First-principles data

As measured, SrZrO3 (Pnma) has a density of 5.45 g/cm³. Within r2SCAN meta-GGA, SrZrO3 in Pnma is found to have a density of 5.42 g/cm³, an energy above competing phases of -38 meV/atom and a cohesive energy of 6.79 eV/atom.
Sr2Lu2O5 in P2/c was studied in r2SCAN meta-GGA, where its density equals 6.95 g/cm³, its energy above competing phases equals 120 meV/atom and its cohesive energy equals 6.31 eV/atom.
Hf7Si in Fmmm was studied in r2SCAN meta-GGA, where its density equals 12.65 g/cm³, its energy above competing phases equals 49 meV/atom, its cohesive energy equals 6.40 eV/atom and its states at Fermi level equals 0.49 per eV per atom.
Within r²SCAN+rVV10, CoInIrS4 in P4_122 is found to have a density of 6.17 g/cm³, an energy above competing phases of 54 meV/atom and a cohesive energy of 4.49 eV/atom.
As measured, BaGeO3 (hexagonal) has a density of 4.73 g/cm³. Within r2SCAN meta-GGA, BaGeO3 in P6_3/mmc is found to have a density of 6.08 g/cm³ and a cohesive energy of 5.28 eV/atom.
ZnBe2S3 in P6_1 was studied in r²SCAN+rVV10, where its density equals 3.13 g/cm³, its energy above competing phases equals 23 meV/atom and its cohesive energy equals 4.24 eV/atom.
Within r2SCAN meta-GGA, PdSc2O4 in P2_1/c is found to have a density of 5.34 g/cm³, an energy above competing phases of 69 meV/atom and a cohesive energy of 6.21 eV/atom.
Within r²SCAN+U, RbKMnV2O7 in P4_2/mnm is found to have a density of 3.10 g/cm³ and an energy above competing phases of 1 meV/atom.
Within r2SCAN meta-GGA, LaMn3AlN4 in P4_2/m is found to have a density of 5.93 g/cm³, an energy above competing phases of 35 meV/atom, a cohesive energy of 5.04 eV/atom and a states at Fermi level of 0.19 per eV per atom.
Within r²SCAN+rVV10, ScAlSe3 in P2_1/m (without spin polarization) is found to have a density of 4.06 g/cm³ and a cohesive energy of 4.68 eV/atom.
CuPt2ScO6 in P-1 was studied in r2SCAN meta-GGA, where its density equals 8.75 g/cm³, its energy above competing phases equals 133 meV/atom, its cohesive energy equals 4.99 eV/atom and its states at Fermi level equals 0.14 per eV per atom.
Within r2SCAN meta-GGA, Tm3ScS6 in Ia-3 is found to have a density of 5.24 g/cm³ and an energy above competing phases of 13 meV/atom.
BaCu2S2 in P2_1/c was studied in r2SCAN meta-GGA, where its density equals 4.89 g/cm³ and its cohesive energy equals 4.21 eV/atom.
Sc2WO5 in P21/c was studied in r2SCAN meta-GGA, where its density equals 6.69 g/cm³, its energy above competing phases equals 70 meV/atom, its cohesive energy equals 6.92 eV/atom and its states at Fermi level equals 0.07 per eV per atom.
Within r2SCAN meta-GGA, Ti15Mn8Co8Ga in I4mm is found to have a density of 6.79 g/cm³, an energy above competing phases of 31 meV/atom, a cohesive energy of 4.55 eV/atom and a states at Fermi level of 0.46 per eV per atom.
Sc4B3Bi in Cmme was studied in r2SCAN meta-GGA, where its density equals 5.14 g/cm³, its energy above competing phases equals 60 meV/atom, its cohesive energy equals 5.32 eV/atom and its states at Fermi level equals 0.43 per eV per atom.
Measurements on Zr3N4 (cubic (c-Zr3N4), I-43d) find a density of 7.15 g/cm³. Within r2SCAN meta-GGA, orthorhombic Zr3N4 is found to have a density of 6.62 g/cm³ and a cohesive energy of 6.91 eV/atom.
As measured, BiVO4 (pucherite, Pbcn) has a density of 6.57 g/cm³. Within r2SCAN meta-GGA, BiVO4 in P2_1/m is found to have a density of 7.10 g/cm³, an energy above competing phases of 61 meV/atom and a cohesive energy of 5.11 eV/atom.
Within r2SCAN meta-GGA, LaYb2N3 in R-3m is found to have a density of 9.79 g/cm³, an energy above competing phases of 48 meV/atom, a cohesive energy of 5.23 eV/atom and a states at Fermi level of 0.30 per eV per atom.
NbW3O8 in Fmmm was studied in r²SCAN+U, where its density equals 9.08 g/cm³ and its energy above competing phases equals 44 meV/atom.
Within r2SCAN meta-GGA, Mg2Sn3O8 in P6_3mc is found to have a density of 5.61 g/cm³, an energy above competing phases of 67 meV/atom and a cohesive energy of 4.91 eV/atom.
As measured, ScSi (Cmcm) has a density of 3.363 g/cm³ (X-ray). ScSi in Fm-3m was studied in r2SCAN meta-GGA, where its density equals 2.96 g/cm³, its energy above competing phases equals 489 meV/atom, its cohesive energy equals 4.72 eV/atom and its states at Fermi level equals 0.84 per eV per atom.
Within r²SCAN+rVV10, IrZn2Sb in Cmc2_1 is found to have a density of 10.90 g/cm³, an energy above competing phases of 70 meV/atom, a cohesive energy of 3.68 eV/atom and a states at Fermi level of 0.32 per eV per atom.
FeV3S4Cl4 in Cc was studied in r²SCAN+rVV10, where its density equals 3.35 g/cm³, its energy above competing phases equals 37 meV/atom and its cohesive energy equals 4.39 eV/atom.